DD-r²SCAN predicts that La on Zr's site in HfZrO4 (space group Pc) (net spin 1 μB at charge 0 and 0 μB at charge -1) (remark: the same atoms are lower as another defect; such values missed their lab check) has a vertical emission energy for radiative capture of an electron by the defect in charge state 0 of 3.61 eV.
ωB97M-V//ωB97X-D3(BJ) gives the gas-phase dissociative electron attachment e⁻ + LaCl2(NHtBu) → LaCl(NHtBu)⁻ (rearranged) + Cl (remark: not checked against measurements) a thermochemical onset at 0 K of 4.52 eV.
hybrid DFT (HSE06) gives Zn on Cu's site next to interstitial H in Cu2O (space group Pn-3m) (in its lowest form at each charge) (remark: the supercell may bias an open shell's anisotropy; a charge isn't stable at this strain; not checked against measurements) a ΔEf (q = -1, EF = E_VBM) at a hydrostatic volume change ΔV/V0 = -1.5% of -33 meV, a ΔEf (q = -1, EF = E_VBM) at a hydrostatic volume change ΔV/V0 = +1.5% of 11 meV, a formation energy relative to the unstrained crystal at +2% biaxial strain in the (001) plane, most stable orientation, defect charge -1, Fermi energy at the valence band edge of -180 meV, a strain-induced shift in formation energy for the lowest-energy defect orientation, uniaxial stress along [110], -1% strain, q = -1, EF = E_VBM of -53 meV and a strain-induced shift in formation energy for the lowest-energy defect orientation, uniaxial stress along [110], +1% strain, q = -1, EF = E_VBM of -50 meV.
rev-vdW-DF2 gives AlH(CH3)2* → AlH(CH3)* + CH3* on N(CH3)2-precovered (4.3 nm⁻²) Al/Sc-terminated Al3Sc(111) (A = 1.16 nm²) (remark: this method missed its lab check on clean surfaces' barriers; the barrier may be far too high, as the path may not begin at the reactant's lowest pose; the surface itself rearranges) an intrinsic activation energy of the surface step, from the adsorbed reactant of 1.39 eV and a transition-state energy referenced to the vapour-phase reactant of -0.16 eV.
r²SCAN+rVV10//rev-vdW-DF2 predicts that MoO2F2* → MoOF2* + O* on Mo(110) already carrying 10.7 × 10¹⁴ Si adatoms/cm² (A = 1.12 nm²) (remark: the same calculation in rev-vdW-DF2 missed its lab check on clean surfaces' barriers; the surface itself rearranges; an adsorbed state may be short-lived; the barrier may be too high, as the path starts above the reactants' lowest state) has an intrinsic activation energy of the surface step, from the adsorbed reactant of 1.22 eV.
rev-vdW-DF2//r²SCAN+rVV10 predicts that the ligand transfer O* + BBr3 → O-BBr2* + Br*, which hands Br to a top Zr atom (originally bonded to 6 O) on adsorbate-free m-ZrO2(-111) (cell area 1.33 nm²) (remark: not checked against measurements; a higher saddle may lie on the way; the ligand ends on another atom; the saddle covers only a later part of the step) has an Ea from the adsorbed state of 0.03 eV and a transition-state energy relative to the separated reactants of -2.73 eV.
ωB97M-V/C-PCM//B3LYP-D4 predicts that the aqueous cleavage of the Si-H bond of Si(SiH3)(OH)2-H (a cluster model of silicon) by NH2O⁻ (3 further explicit waters, etchant at 1 mol/L, associative path) (remark: this method missed its lab check; a lower path may exist) has an effective activation Gibbs energy at 25 °C (maximum rise above the lowest preceding minimum, reactants included) of 62.7 kJ/mol and a lg(k/s⁻¹) per bond from Eyring theory at 25 °C and c(etchant) = 1 mol/L of 1.8.
binary-encounter-Bethe (BEB) theory on G0W0 levels//ωB97X-D3(BJ) predicts that gaseous SnCl2(C2H4) (name: dichloro(ethylene)tin) (remark: not checked against measurements) has an electron-impact total ionization cross section (TICS) at 10 eV of 0.0860 Å², an electron-impact total ionization cross section (TICS) at 12 eV of 0.862 Å², an electron-impact total ionization cross section (TICS) at 15 eV of 3.40 Å², an electron-impact total ionization cross section (TICS) at 20 eV of 7.54 Å², an electron-impact total ionization cross section (TICS) at 30 eV of 12.9 Å² and an electron-impact total ionization cross section (TICS) at 50 eV of 16.6 Å².
r²SCAN-D4/SMD//B3LYP-D4 gives the aqueous oxidation of the Ge-H bond of Ge(SiH3)3-H (a cluster model of SiGe) by H2O2 with HCl (3 further explicit waters, etchant at 1 mol/L, its parts already together, one-step oxidation) (remark: this method missed its lab check; ωB97M-V's barriers for Ge and SiGe are far above those from measured etch rates) an effective activation Gibbs energy at 25 °C (maximum rise above the lowest preceding minimum, reactants included) of 75.3 kJ/mol and a log₁₀(k_TST/s⁻¹) per bond (25 °C, [preassociated etchant] = 1 M) of -0.4.
r²SCAN+rVV10//rev-vdW-DF2 gives SiH2CH3 on Si-terminated Mo3Si(110) with 3.7 preadsorbed N(CH3)2 per nm² (A = 1.35 nm²) (remark: the same calculation in rev-vdW-DF2 missed its lab check on clean surfaces; the layer rearranges into a higher form than its reference, and a lower one may exist; the search may have missed a lower arrangement of the layer) an energy of formation from CH4(g), SiH4(g) and H2(g) of -0.85 eV and a ΔE_ads relative to the clean surface (positive = weaker adsorption) of 0.35 eV.
DLPNO-CCSD(T)/CBS//B3LYP-D4 plus ωB97M-V/SMD solvation predicts that the aqueous cleavage of the Si-O bond of Si(OH)F2-OSiH3 (a cluster model of SiO2) by OH⁻ (2 further explicit waters, etchant at 1 mol/L, associative path) (remark: this method missed its lab check) has an effective activation Gibbs energy at 25 °C (maximum rise above the lowest preceding minimum, reactants included) of 59.0 kJ/mol and a lg(k/s⁻¹) per bond from Eyring theory at 25 °C and c(etchant) = 1 mol/L of 2.5.
DD-RSH-CAM predicts that a Pd-for-Zn substitution (Pd_Zn) in cubic ordered Mg0.125Zn0.875Se (space group F-43m, #216) (alloy with ordered site occupancy, 4b crystallographic site with 4 adjacent selenium atoms, 2.47 Å away on average) has a PL FWHM (300 K, electron capture, initial charge 0) of 0.29 eV.
r²SCAN+rVV10 gives Cd-substituted ZnO in the layered hexagonal phase, kept flat, with Cd at 8.33% cation-site occupancy (+2% biaxial strain relative to the wurtzite phase's (0001) plane, one Zn44Cd4O48 SQS cell) a V per cation of 22.54 Å³, an axial ratio c/a of 1.420 and a σin-plane, mean (+ tensile, − compressive) of -11.5 GPa.
DFT (r2SCAN) predicts that tetragonal niobium phosphide (NbP) (space group I41md, #109) (NbAs-type phase, under pure shear stress on (001) along [110]) has a relative change in shear-plane spacing at 1.4% shear strain of 0.0 %, a relative change in shear-plane spacing at 3.5% shear strain of 0.1 %, a relative change in shear-plane spacing at 7% shear strain of 0.4 %, a relative change in shear-plane spacing at 10.5% shear strain of 1.0 %, a relative change in shear-plane spacing at 14% shear strain of 1.8 % and a relative change in shear-plane spacing at 17.5% shear strain of 2.9 %.
transition-state theory with Eckart tunneling on r²SCAN-D4//ωB97X-D3(BJ) predicts that the bimolecular gas-phase exchange BBr3 + SiCl(CH3)3 → BBr2Cl + SiBr(CH3)3 (remark: not checked against measurements) has a log10 of the bimolecular rate constant in cm³/(molecule·s) at 100 °C (high-pressure limit) of -30.0, a log10 of the bimolecular rate constant in cm³/(molecule·s) at 200 °C (high-pressure limit) of -26.9, a log10 of the bimolecular rate constant in cm³/(molecule·s) at 300 °C (high-pressure limit) of -24.8 and a log10 of the bimolecular rate constant in cm³/(molecule·s) at 400 °C (high-pressure limit) of -23.3.
r²SCAN+rVV10//rev-vdW-DF2 predicts that the Hf(CH2)* → Hf* + CH2* step on a HfSi(210) surface (b < c < a) terminated by Si (remark: this method puts whole depositions too far uphill) has a ΔEr (each adsorbed species calculated separately) of 0.49 eV.
hybrid DFT (HSE06) predicts that substitutional CO on the S site in freestanding single-layer 1T-SnS2 (remark: a charge is only barely stable) has a highest thermodynamically stable charge state of 2 e and a stable charge state, min. of 0.00 e.
HSE06 on r²SCAN+rVV10 geometries predicts that α-PbO2-type TiO2 with 1 Sc for Ti and 1 Cl for O in 16 formula units (lowest arrangement found, stress-free) (remark: the same calculation in r2SCAN+rVV10 missed its lab check; the rutile cell can't hold a distortion that may lower it; these methods wrongly put other TiO2 phases below rutile; the α-PbO2-type cell's phonons weren't tested) has an E − E_rutile of 18.9 meV per formula unit.
HSE06 on r²SCAN+rVV10 geometries gives a SnSSe (Se-Sn-S from the bottom) on SnSe2 bilayer with both layers on AbC sites (stacking listed bottom to top, anions in uppercase, layers strained to a common in-plane lattice constant) (remark: not checked against measurements) a computed Eg of 1.39 eV.
r²SCAN+rVV10 gives the reaction W-O + HF → W-F + H-O of one molecule with one W-O bond in non-crystalline WO3 (at one 1.71 Å bond picked for a low transition state, with the attacked W bonded to 5 O, and the leaving O to 1 W) (remark: barely checked against measurements; a learned potential made the glass; its cells are open ones, with large voids; probably about 0.2 eV too low, to judge by coupled cluster on molecules; the search is unsure in glasses with a metal; the attacked bond doesn't fully break; a higher saddle may lie on the way) a barrier height ΔE‡ relative to the infinitely separated molecule and glass of -0.51 eV and an energy barrier relative to the most stable pre-reaction complex at the bond of 0.06 eV.
DFT (r2SCAN) predicts that cubic zirconium nitride (ZrN) (space group Fm-3m, #225) (shear plane (110), shear direction [001], remaining stresses zero) (remark: past the first instability in r2SCAN) has a stiffness of the softest long-wavelength acoustic mode at a shear strain of 35% of -2.5 GPa and a stiffness of the softest long-wavelength acoustic mode at a shear strain of 38.5% of -18.3 GPa.
ωB97M-V/SMD//B3LYP-D4 with 12 explicit outer waters and a learned potential's vibrations gives the aqueous conversion of [Sn(C2H3O2)(OH)(H2O)2] (seesaw, singlet, ligand bound by 1 carboxyl O) to [Sn(C2H3O2)(OH)(H2O)] (trigonal pyramidal, singlet, ligand bound by 1 carboxyl O) (balanced by liquid water; ligand, in any protonation state: acetate) (remark: not checked against measurements; unsure by about 10 kJ/mol) a ΔG⦵ at 25 °C of 4.0 kJ/mol.
r²SCAN+rVV10 gives the reaction HF(g) → HF(surface, split or whole) on bare SrO-terminated tetragonal SrTiO3(001) after adsorption of 0.8 HF per nm² (cell area 1.21 nm²) (remark: not checked against measurements) a mean energy change of the reaction on going from zero to this coverage of -2.32 eV.
r²SCAN molecular dynamics predicts that the recoil ejection of Pd from the surface of pristine Pd(111) (outward impulse perpendicular to the surface on the uppermost Pd atom with 9 Pd–Pd bonds to the slab, recoil energy 5.729 eV, 0 K cell of area 0.79 nm², single simulation) has a displacement of Pd along the outward surface normal after 159.88 fs of 3.51 angstrom and a displacement of Pd along the outward surface normal after 207.88 fs of 4.05 angstrom.
LAK on r²SCAN geometries predicts that an O atom (bonded to 2 In and 1 Zn; 2.89 Å from the defect) at an O vacancy holding one H (charge +1; as H on metal; the missing O was bonded to 2 Ga and 1 Zn; nearest metals Ga at 1.7 Å, Zn at 2.2 Å, Ga at 2.2 Å, Zn at 2.8 Å and Ga at 3.2 Å) in non-crystalline In–Ga–Zn oxide with [In]:[Ga]:[Zn] = 2:3:1 (remark: such values missed their lab check; a learned potential made the glass; includes a lasting rearrangement of the glass) has a ¹⁷O quadrupolar coupling constant C_Q of 5.96 MHz.
LC-ωPBE-D3(BJ)/SMD//B3LYP-D4 gives the Si-N cleavage reaction in the SiN_x wet etch by aqueous H3PO4 (model cluster Si(OH)3-NH2) (6 additional explicit H₂O, etchant at 1 mol L⁻¹, associative reaction path) (remark: this method missed its lab check; the vibrations don't confirm a saddle) a first transition-state free energy referenced to the reactants at infinite separation (silicon–oxygen bond formation, 25 °C) of 0.1 kJ/mol.
HSE06 at r²SCAN's lattice predicts that a Si-for-Y substitution neighboring a Zr-for-Y substitution (Si_Y–Zr_Y) in cubic yttrium oxide (charge -2, C1 symmetry, local vibrational mode: the only one found about its light atoms, mainly a stretch of O-Si) (remark: its lab check passed, but had no case like this) has a mode frequency (harmonic) of 675 cm⁻¹.
DFT (r2SCAN) gives a Ga atom (bonded to 5 O; 2.76 Å from the defect) at interstitial H (charge -1; as a hydroxyl; nearest metals Ga at 2.4 Å, Ga at 2.5 Å, Ga at 2.8 Å, Ga at 3.0 Å and Ga at 3.0 Å) in amorphous Ga2O3 (a-Ga2O3) (remark: not checked against measurements; a learned potential made the glass; metals trap two of the electrons; includes a lasting rearrangement of the glass; without the cell's charged background, about 0.2 eV higher per unit of positive charge; with the core hole its sign may differ) an initial-state Ga 1s core-level shift (CLS) from the mean Ga binding energy in the defect-free film of 0.30 eV and an initial-state chemical shift of the Ga 1s XPS binding energy from the same atom's defect-free value of -0.12 eV.
LC-ωPBE-D3(BJ)/SMD//B3LYP-D4 gives the aqueous cleavage of the Si-P bond of SiF3-PH2 (a cluster model of phosphorus-doped silicon) by HF (3 further explicit waters, etchant at 1 mol/L, associative path) (remark: this method missed its lab check; the change with temperature is unreliable) a lg(k/s⁻¹) per bond from Eyring theory at 80 °C and c(etchant) = 1 mol/L of 5.9.
ωB97M-V/SMD//B3LYP-D4 gives the Si-N cleavage reaction in the SiN_x wet etch by aqueous H3PO4 (model cluster Si(OH)3-NHSiH3) (2 additional explicit H₂O, etchant at 1 mol L⁻¹, associative reaction path) (remark: this method missed its lab check; ωB97M-V's Si-N barriers are far below those from measured etch rates) an effective activation Gibbs energy at 25 °C (maximum rise above the lowest preceding minimum, reactants included) of 36.8 kJ/mol, a lg(k/s⁻¹) per bond from Eyring theory at 25 °C and c(etchant) = 1 mol/L of 6.4 and a log10 k_Eyring (second order, per bond, k in L mol⁻¹ s⁻¹, dilute limit, 25 °C) of 6.4.
hybrid DFT (HSE06) predicts that Al on Si's site next to Zr on Si's site in α-quartz SiO2 (space group P3221) (in its lowest form at each charge) (remark: the supercell may bias an open shell's anisotropy; not checked against measurements) has a P_min (q = 0), lowest principal value of the elastic dipole tensor Pij (P > 0 for expansion) of 1.1 eV, a median of the three elastic dipole tensor eigenvalues for the defect with charge 0 (positive when the crystal tends to expand) of 3.3 eV and an elastic dipole tensor, max. principal value (q = 0, > 0 for expansion) of 11.1 eV.
ωB97M-V/SMD//B3LYP-D4 predicts that the aqueous reaction SiF3(N(CH3)2) + H3PO4 → CH3(NHCH3) + SiF3(OP(O)(OH)2) (undissociated solutes at 1 mol L⁻¹ in pure water, no explicit solvent molecules) (remark: checked against only a few measurements) has a reaction Gibbs energy ΔrG at 25 °C of -23.5 kJ/mol and a reaction energy (electronic, no ZPE or thermal corrections) of -26.9 kJ/mol.